Simulation summary

Formula & System & Functional & Remark & Harmonic band position averaged over modes with intensities as weights [cm^-1] \\
\hline
α-cristobalite SiO2(101) with 4.9 single silanols per nm² & band of the bend of CH bonded to two C and Ru (mixed with the C-C stretch of CH bonded to two C and Ru; the 3rd highest in wavenumber of 6 such; 2 modes per cell) at the reacting site before the step O-Ru(C5H5)(CO)2* + H2O → O-Ru(OH)(CO)2* + CpH (earlier: RuCpEt(CO)2 binds at O-H and loses Et as C2H6), 1.6 nm² cell & r²SCAN+rVV10 & such values missed their lab check in r2SCAN+rVV10 & 1080 \\